Q: What does PBEsol+SOC give for PuNTe (space group P4/nmm, No. 129) (+2% biaxial strain in the (001) plane)?
A: The D(E) averaged from about 0.2 eV below to about 0.2 eV above EF is 1.757 states/eV per atom, the maximum local spin moment is 3.493 μ_B and the highest atom-resolved orbital moment mL in absolute value is 1.417 μ_B.

Q: What does r2SCAN meta-GGA give for TiIn2RbCl6 (space group R3, No. 146)?
A: The D(E) averaged from about 0.2 eV below to about 0.2 eV above EF is 0.496 states/eV per atom, the degree of spin polarisation around EF is 100 % and the maximum local spin moment is 0.819 μ_B.

Task: estimate the SCAN result for InGa3As2Bi2 (space group Pmm2).
Answer: D(E) averaged from about 0.2 eV below to about 0.2 eV above EF 0.053 states/eV per atom

Task: estimate the SOGGA result for rock-salt cobalt monoxide (remark: not the ground state).
Answer: D(E) averaged from about 0.2 eV below to about 0.2 eV above EF 1.968 states/eV per atom, average electron speed at the Fermi level 1.344 10⁵ m/s, degree of spin polarisation around EF -69.79 % and maximum local spin moment 2.385 μ_B
Experimentally, it has an ordered moment of 3.8 μB (rock salt, for Co).

Q: What does DFT (PBEsol) give for Ba2HfNbSe6 (space group P4/mmm)?
A: The D(E) averaged from about 0.2 eV below to about 0.2 eV above EF is 0.309 states/eV per atom.

Q: What does DFT (PBEsol) give for Ni2TaCd (space group P4/mmm, No. 123)?
A: The D(E) averaged from about 0.2 eV below to about 0.2 eV above EF is 0.508 states/eV per atom, the average electron speed at the Fermi level is 4.003 10⁵ m/s, the polycrystalline shear modulus in the Voigt-Reuss-Hill approximation is 57.19 GPa, the E_VRH is 152.2 GPa, the elastic modulus C11 is 216.4 GPa and the elastic modulus C12 is 152.1 GPa.

Q: What does rMS-RPBEl give for Ta2TiGe2 (space group P4/mbm, No. 127) (+4.5% shear strain between [001] and [100])?
A: The D(E) averaged from about 0.2 eV below to about 0.2 eV above EF is 0.327 states/eV per atom.

Q: What does HSE03 give for Pr2Ru2Al2C (space group C2/m)?
A: The D(E) averaged from about 0.2 eV below to about 0.2 eV above EF is 0.460 states/eV per atom, the degree of spin polarisation around EF is -0.94 % and the maximum local spin moment is 1.973 μ_B.

Task: estimate the r2SCAN meta-GGA result for Ga2CuIr2FeTi2 (space group P-4m2, No. 115) (-0.5% biaxial strain in the (001) plane).
Answer: D(E) averaged from about 0.2 eV below to about 0.2 eV above EF 0.383 states/eV per atom, degree of spin polarisation around EF 15.84 %, maximum local spin moment 1.989 μ_B, strain energy Es 0.611 meV/atom and mean in-plane stress (negative in compression) -1.437 GPa

Q: What does MN15-L give for IrFeZr2 (space group P4/mmm, No. 123)?
A: The D(E) averaged from about 0.2 eV below to about 0.2 eV above EF is 0.678 states/eV per atom, the average electron speed at the Fermi level is 4.508 10⁵ m/s, the degree of spin polarisation around EF is -22.65 % and the maximum local spin moment is 2.711 μ_B.

Task: estimate the vdW-DF result for ZnCoZr2 (space group P4/mmm, No. 123) (on the lattice of Ti2CoZn).
Answer: D(E) averaged from about 0.2 eV below to about 0.2 eV above EF 0.778 states/eV per atom and average electron speed at the Fermi level 3.272 10⁵ m/s

Task: estimate the optPBE-vdW result for Zn3Sr4Si (space group Pmm2, No. 25).
Answer: D(E) averaged from about 0.2 eV below to about 0.2 eV above EF 0.785 states/eV per atom

Task: estimate the DFT (PBEsol) result for AgCoTi6 (space group I4/mmm, No. 139).
Answer: D(E) averaged from about 0.2 eV below to about 0.2 eV above EF 1.093 states/eV per atom, polycrystalline shear modulus in the Voigt-Reuss-Hill approximation 51.13 GPa, E_VRH 136.2 GPa, elastic modulus C11 198.8 GPa, elastic modulus C12 95.21 GPa and elastic modulus C13 119.9 GPa

Q: What does r2SCAN meta-GGA give for NbTiGe2Si2 (space group F222, No. 22)?
A: The D(E) averaged from about 0.2 eV below to about 0.2 eV above EF is 0.275 states/eV per atom, the polycrystalline shear modulus in the Voigt-Reuss-Hill approximation is 115.8 GPa, the E_VRH is 276.7 GPa, the Poisson's ratio from the Hill-averaged bulk and shear moduli is 0.195, the longitudinal acoustic velocity (polycrystalline average) is 6.983 km s⁻¹ and the polycrystalline transverse sound velocity is 4.300 km s⁻¹.

Q: What does DFT (PBEsol) give for D019 Co3W (spins alternating (0001) planes)?
A: The D(E) averaged from about 0.2 eV below to about 0.2 eV above EF is 1.009 states/eV per atom, the maximum local spin moment is 0.000 μ_B and the energy difference ΔE relative to the calculation started from ferromagnetic (FM) order is 3.39 meV per Co atom.

Q: What does AM05 give for W4Nb2TaMo (space group C2/m, No. 12)?
A: The D(E) averaged from about 0.2 eV below to about 0.2 eV above EF is 0.486 states/eV per atom.

Task: estimate the rMS-RPBEl result for Cu2O (space group Fm-3m).
Answer: D(E) averaged from about 0.2 eV below to about 0.2 eV above EF 1.473 states/eV per atom and average electron speed at the Fermi level 1.072 10⁵ m/s

Task: estimate the rMS-RPBEl result for Mg2Hf2C (space group R-3m, No. 166).
Answer: D(E) averaged from about 0.2 eV below to about 0.2 eV above EF 0.405 states/eV per atom

Task: estimate the BEEF-vdW result for Ba3Ga4Ge2 (space group C2/m) (+0.75% biaxial strain in the (001) plane).
Answer: D(E) averaged from about 0.2 eV below to about 0.2 eV above EF 0.436 states/eV per atom

Task: estimate the DFT (PBEsol) result for Al5SiTe4 (space group I4/m, No. 87) (on the lattice of Sc5SiTe4).
Answer: D(E) averaged from about 0.2 eV below to about 0.2 eV above EF 0.289 states/eV per atom

Task: estimate the DFT-LDA result for tungsten carbide (space group Fm-3m, No. 225).
Answer: D(E) averaged from about 0.2 eV below to about 0.2 eV above EF 0.529 states/eV per atom, average electron speed at the Fermi level 7.389 10⁵ m/s and energy relative to the WC-type phase 467.3 meV/atom

Task: estimate the HSE06 hybrid DFT result for PtCuSc3 (space group P2/m, No. 10).
Answer: D(E) averaged from about 0.2 eV below to about 0.2 eV above EF 0.534 states/eV per atom

Q: What does HSE06 hybrid DFT give for Cu6Ni (space group Fmmm, No. 69)?
A: The D(E) averaged from about 0.2 eV below to about 0.2 eV above EF is 0.296 states/eV per atom.

Q: What does HISS give for CuPdCoFe3 (space group P3m1, No. 156)?
A: The D(E) averaged from about 0.2 eV below to about 0.2 eV above EF is 0.343 states/eV per atom, the degree of spin polarisation around EF is -39.73 % and the maximum local spin moment is 3.272 μ_B.